Calculations on triclinic B2O5Ra2 (space group P-1, No. 2) with DFT-r2SCAN yield a Bader volume averaged over Ra sites of 29.2 Å³, a Bader volume averaged over B sites of 1.8 Å³ and a Bader volume averaged over O sites of 17.6 Å³.

With DFT-r2SCAN, we obtain for orthorhombic HfPTi2 (space group Cmcm, No. 63) a 11 component of the elastic stiffness tensor in Voigt notation of 232 GPa, a 12 component of the elastic stiffness tensor in Voigt notation of 90.4 GPa, a 13 component of the elastic stiffness tensor in Voigt notation of 126 GPa, a 22 component of the elastic stiffness tensor in Voigt notation of 292 GPa, a 23 component of the elastic stiffness tensor in Voigt notation of 77.9 GPa and a 33 component of the elastic stiffness tensor in Voigt notation of 254 GPa.

With DFT-r2SCAN, we obtain for tetragonal Au9Mg2Mn (space group P4/mmm, No. 123) a Mn 3d PDOS per atom integrated over occupied states of 5.4, an occupied Mn 3d band centre relative to E_F of -3.82 eV, an Au 5d PDOS per atom integrated over occupied states of 9.8 and an occupied Au 5d band centre relative to E_F of -4.81 eV.

Calculations on hexagonal InNiPr (space group P-62m, No. 189) with DFT-r2SCAN yield a plasma energy ħω_p of 3.27 eV, a r.m.s. Fermi speed of 2.88 ×10⁵ m/s, a ρλ of 16.0 ×10⁻¹⁶ Ω m², a minimum plasma energy ħω_p of 2.80 eV, a largest principal plasma frequency of 4.06 eV and a ρλ product along the best axis of 10.2 ×10⁻¹⁶ Ω m².

With DFT-r2SCAN, we obtain for Chinese blue (BaCuO10Si4) a conduction-band effective mass parallel to the ab plane of 32 m_0.

With r2SCAN+U, we obtain for BaMnSi3O9 (space group P-6c2) a ΔE to next VB (same spin) of 0.00 eV.

Calculations on tetragonal BaGe2LaRu2 (space group P4mm, No. 99) with DFT-r2SCAN yield a V/N of 24.8 Å³ per atom.

Calculations on ScTaCoRu (space group P4mm) with DFT-r2SCAN yield a Ta quadrupolar coupling magnitude of 379 MHz, a highest Ta NQR frequency of 81.2 MHz, a principal EFG component V_zz at the Co site of 0.56 ×10²¹ V/m², an EFG asymmetry (Co) of 0.00, a Co quadrupolar coupling magnitude of 5.64 MHz and a highest Co NQR frequency of 1.21 MHz.

With DFT-r2SCAN, we obtain for orthorhombic Ag2Cl6Pd (space group Pnnm, No. 58) a hull distance of 0.0 meV per atom, a cohesive energy of the solid of 2.59 eV per atom and a mass per unit volume of 4.06 g cm⁻³.

With r2SCAN+U, we obtain for CsCuAlF6 (space group Pnma) a largest magnetic moment from the spin density integrated over an atomic sphere of 0.82 Bohr magnetons and a ΔE (lowest non-altermagnetic order minus lowest altermagnetic order) of 0.0 meV per magnetic atom.

Calculations on La3Si2O (space group C2/c) with DFT-r2SCAN yield an absorptive part ε_2 of the interband dielectric function averaged from 800 to 2500 nm of 16.

Calculations on the 193Ir Mössbauer spectrum of Y3MgRhIr2In2 (space group Amm2) with DFT-r2SCAN yield a δ(Ir) relative to metallic Ir of 1.64 mm/s.